Calculated properties

compound, symmetry, functional, result
TlPuCl4, C2/c, r²SCAN+rVV10, electron effective mass along a direction 2° from [001] 12 m₀
Ba2CdO2Br2, C2/m, r²SCAN+rVV10, electron effective mass along a direction 14° from [001] 0.39 m₀; electron effective mass along b 0.41 m₀; conduction-band effective mass 14° off the bc-plane normal 0.51 m₀
PbSr3F8, I4/mmm, DFT-r2SCAN, electron mass m* in the basal (ab) plane 1.2 m₀; electron effective mass along [001] 0.97 m₀
Na2CaUSe4, P2/m, r²SCAN+rVV10, me*[100] 1.9 m₀; electron effective mass along b 2.1 m₀
PtK2As2, Cmcm, r²SCAN+rVV10, me*[100] 0.26 m₀; electron effective mass along [001] 2.5 m₀; electron effective mass along b 7.5 m₀
Na8CmSi6O18, R-3m, DFT-r2SCAN, electron mass m* in the basal (ab) plane 2.7 m₀; electron effective mass along [001] 9.2 m₀
YRb2P2S7, C2, r²SCAN+rVV10, electron effective mass along b 0.50 m₀; electron effective mass along a direction 3° from [001] 1.9 m₀; conduction-band effective mass 3° off the bc-plane normal 4.7 m₀
MnZnMgSiO6, Cmce, r²SCAN+U, me*[100] 0.99 m₀; electron effective mass along b 6.6 m₀; electron effective mass along [001] 10 m₀
PuSr2Cs2O6, C2/m, DFT-r2SCAN, me*[100] 11 m₀; electron effective mass along b 14 m₀; effective electron mass along c* 39 m₀
CoMnCrO4, P4122, r²SCAN+U, electron mass m* in the basal (ab) plane 0.60 m₀; electron effective mass along [001] 1.6 m₀
PaFe2BeO6, P1, r²SCAN+U, me* (4° from [01−1]) 15 m₀
SnRb2As2, Ibam, r²SCAN+rVV10, electron effective mass along [001] 0.19 m₀; me*[100] 0.28 m₀; electron effective mass along b 0.29 m₀